Q: What does r2SCAN+rVV10 give for Co_{i} in trigonal tellurium?
A: The Bader charge of the Co atom in charge state +1 is 0.36 e and the Bader charge of the Co atom in charge state 0 is 0.21 e.